DFT results

Pt₂ScZn (#123), (1 1 0) facet, film thickness 7.0 Å; vdW-DF; work function: 4.1 eV
Al₂NiTi (#123), (1 1 0) facet, film thickness 4.0 Å; PBEsol; work function: 4.4 eV
AlCr (#129), (1 1 0) facet, film thickness 12.6 Å; HSE06; work function: 4.6 eV
SrCu4Ga4 (I4/m), (100) surface, 8.3 Å film; BLYP; work function: 3.6 eV
Mo₂NbV₆ (#12), (0 0 1) facet, film thickness 8.7 Å; HSE06; work function: 3.7 eV
VInF3 (C2/m), (110) surface, 11.1 Å film; HSE06; work function: 3.9 eV
MnFe3Co, (010) film, about 8 Å thick (on the ordered crystal's own axes), with Pt for the outermost Mn; HISS (remark: doubtful); work function: 4.8 eV
CaYCu2Ga4 (Amm2), (110) surface, 3.6 Å film; LDA; work function: 2.9 eV
ordered Ta₀.₅Nb₀.₅N (#44), (1 0 0) facet, film thickness 4.3 Å; HSE06; work function: 4.9 eV
CPd₂V₂ (#166), (10-11) facet, film thickness 7.3 Å; HSE12s; work function: 4.4 eV
CuIn₂Sb₂ (#14), (0 0 1) facet, film thickness 5.6 Å; PBEsol (remark: doubtful); work function: 4.0 eV
F₅SnW (#15), (1 0 0) facet, film thickness 8.4 Å; r²SCAN; work function: 4.1 eV
IrNi₃ (#123), (1 1 0) facet, film thickness 5.5 Å; r²SCAN; work function: 5.1 eV
Ag4ZnIn2 (C2/m), (001) surface, 14.6 Å film; PBEsol; work function: 4.1 eV
Pt₄Si₃Sr₂ (#119), (1 0 0) facet, film thickness 4.1 Å; WC; work function: 3.3 eV
La3MnGa3Ge2 (P-62m), (10-10) surface, 12.4 Å film; HSE06 (remark: not the ground state; doubtful); work function: 2.6 eV
AlFe₂, (0001) thin film, thickness ≈ 10 Å, indexed as {111} in the underlying cubic cell; r²SCAN; work function: 4.0 eV
TaRh, (001) film, about 11 Å thick ({0001} on the underlying hexagonal axes), with Ir for the outermost Rh; r²SCAN; work function: 4.5 eV
BiGe₂HfO₈ (#119), (1 0 0) facet, film thickness 10.2 Å; PBEsol; work function: 6.8 eV
AgZr₄ (#87), (1 1 0) facet, film thickness 5.0 Å; TM; work function: 3.4 eV
SnTe3 (P4/mmm), (110) surface, 9.4 Å film; LDA; work function: 4.6 eV
MgNi₂P₂ (#139), (1 0 0) facet, film thickness 7.6 Å; HSE06; work function: 4.5 eV
UBiTe (P4/nmm), (100) surface, 6.5 Å film; PBEsol+D4; work function: 4.0 eV
ZrS2, Cl substituting for S in a sheet, 1 in 24; PBEsol (remark: doubtful); work function: 5.2 eV